formula & symmetry & case & method & remark & result & measured \\
\hline
Sm2Mn2Ni15 & R-3m, no. 166 & - & PBE & - & ΔH_f -0.2 eV per atom & - \\
Zn2SnGeO6 & R3, no. 146 & - & PBE & - & elastic stiffness coefficient c33 262.6 GPa; elastic stiffness coefficient c44 74.02 GPa & - \\
zinc germanium nitride & R-3m, no. 166 & (10-10)-plane biaxial strain: +1% & HSE06@PBE & - & computed lowest direct band-gap energy E_dir 1.884 eV & unstrained ZnGeN2 (Pna21): band gap = 3.2 eV \\
Sn4PbSTe4 & R3m, no. 160 & - & SevenNet-0 (machine-learned potential) & - & ΔH_f -0.4 eV per atom & - \\
SnSi3 & P-4m2 & - & vdW-DF-cx & - & elastic stiffness coefficient c33 115.9 GPa; elastic stiffness coefficient c44 52.15 GPa; Poisson's ratio from the Hill-averaged bulk and shear moduli 0.242; theoretical Vickers hardness (H_v, empirical model) 6.677 GPa; longitudinal sound velocity v_l (polycrystalline) 6.069 km/s; polycrystalline shear wave velocity 3.542 km/s & - \\
Cd2Hg2ZnSe5 & Imm2, no. 44 & - & SCAN & doubtful: the gap is so narrow that the bands may be inverted & directional harmonic mean hole mass ⟨1/m_h*⟩⁻¹ 0.072 m₀ & - \\
platinum & Im-3m, no. 229 & - & PBE & doubtful: it includes the strain energy of another functional's geometry & structural energy difference ΔE relative to the fcc phase 120.6 meV per atom & - \\
HfSnS2Se2 & Cm, no. 8 & (001)-plane biaxial strain: +0.8% & optB88-vdW & - & volume 26 Å3/atom & - \\
ordered Hf0.5Zr0.5O2 & - & two-dimensional structure, in-plane uniaxial ε = +1%, ⊥ shortest lattice translation & PW91 & - & conduction band minimum below the vacuum level 3.7 eV & - \\
HfWCN & R3m, no. 160 & pressurized to 15 GPa & PBE & - & near-Fermi-level density of states (DOS, window half-width ≈ 0.2 eV) 0.295 states/eV per atom; ⟨v_F⟩ 6.763 10⁵ m/s & - \\
NbTa & R-3m & - & PET-OMat-S (machine-learned potential) & without LO-TO splitting & highest optical phonon frequency at Γ 198 cm⁻¹ & - \\
cubic rubidium magnesium fluoride & - & - & vdW-DF & - & volume 15 Å3/atom & - \\
magnesium metasilicate & C2/m, no. 12 & +2.25% strain applied along the [010] axis & SevenNet-0 (machine-learned potential) & - & elastic strain energy 4.488 meV per atom; uniaxial tensile stress (negative in compression) 6.104 GPa & - \\
MnZnS2 & Cm, no. 8 & (010)-plane biaxial strain: -0.75% & PBEsol & - & a-axis lattice constant 6.439 Å; lattice parameter b 3.840 Å; lattice parameter c 6.620 Å; mass per unit volume 3.953 g/cm3; average nearest-neighbor distance 2.298 Å; shortest center-to-vertex distance in the Mn coordination polyhedron 2.289 Å & - \\
ordered W0.8Mo0.2N & P-6m2, no. 187 & - & PET-MAD-S 1.6 (machine-learned potential) & without LO-TO splitting & highest optical phonon frequency at Γ 500 cm⁻¹ & - \\
Sn2S3Se & Cm & P3m1 order & HSEsol & doubtful: it includes the strain energy of another functional's geometry & total energy with respect to the P2/m-ordered phase 3.634 meV per atom & - \\
ZrMoNi6 & Pmm2, no. 25 & - & SevenNet-l3i5 (machine-learned potential) & - & volume 12 Å3/atom & - \\
SnZnO2 & P4mm, no. 99 & - & mBJ & - & conduction-band effective mass 0.59 m₀ & - \\
alpha-sodium disulfide & P-62m, no. 189 & +2% biaxial strain in (0001), no Poisson relaxation & GLLB-SC & - & directional harmonic mean hole mass ⟨1/m_h*⟩⁻¹ 1.259 m₀ & - \\
InSbS3 & - & two-dimensional structure & revTPSS & - & ionisation energy 6.0 eV & - \\
ordered Ta0.5Nb0.5C & P-6, no. 174 & - & PBEsol & - & ΔH_f -0.1 eV per atom & - \\
MgAl2HfO6 & P4/mmm, no. 123 & - & PBEsol & - & mass per unit volume 6.206 g/cm3; average nearest-neighbor distance 1.947 Å; a-axis lattice constant 3.593 Å; lattice parameter c 7.313 Å; average Mg-site bond length (12 nearest neighbors) 2.657 Å & - \\
Co4HfZrSi4 & C2/m & +2% biaxial strain in the (100) plane & PET-OMAD-S (machine-learned potential) & - & volume 13 Å3/atom & - \\
anatase-type stannic oxide & I41/amd, no. 141 & - & PBEsol & - & frequency of the lowest Γ-point optical mode (negative values denote imaginary frequencies) 145.9 cm⁻¹; ε_∞ (isotropic average) 4.183; mean long-wavelength refractive index 2.045 & SnO2 (rutile, P42/mnm): electronic permittivity = 4 (directional average); SnO2 (tetragonal, P42/mnm): refractive index = 1.997 (293 K) \\
tin(IV) sulfide & I-42d, no. 122 & - & LDA & - & mass per unit volume 4.026 g/cm3; average nearest-neighbor distance 2.402 Å; a-axis lattice constant 5.372 Å; lattice parameter c 10.45 Å; average Sn-site bond length (4 nearest neighbors) 2.402 Å & SnS2 (berndtite, P-3m1): density = 4.5 g/cm³ (synthetic) \\
ordered Hf0.25Zr0.75O2 & Cm, no. 8 & - & HSE06 & - & computed band gap E_g 6.2 eV & - \\
Ge3Sn2C3 & P3m1, no. 156 & pressurized to 6 GPa & LDA & - & near-Fermi-level density of states (DOS, window half-width ≈ 0.2 eV) 0.307 states/eV per atom & - \\
PbSiP2 & P3m1, no. 156 & - & PBE+D3(BJ) & - & ΔH_f 0.1 eV per atom & - \\
PbCdSeTe & R3m & - & PBE & - & ΔH_f -0.4 eV per atom & - \\
NaCl-type cadmium telluride & - & - & PBEsol & - & polycrystalline shear wave velocity 1.731 km/s; θ_D from elastic constants 192.4 K & CdTe (cubic, F-43m): Debye temperature = 160 K; CdTe (zincblende, F-43m): transverse speed of sound = 1.7 km/s (300 K) \\
Ni3CuAl4 & P4/mmm, no. 123 & +1.5% strain applied along the [001] axis & PBEsol & - & computed band gap E_g 0.0 eV & - \\
V2WMoS8 & Pmm2, no. 25 & (010)-plane biaxial strain: -1.6% & PBE+D3(BJ) & - & a-axis lattice constant 3.094 Å; lattice parameter b 11.85 Å; lattice parameter c 5.371 Å; mass per unit volume 5.381 g/cm3; average nearest-neighbor distance 2.343 Å; shortest center-to-vertex distance in the V coordination polyhedron 2.328 Å & - \\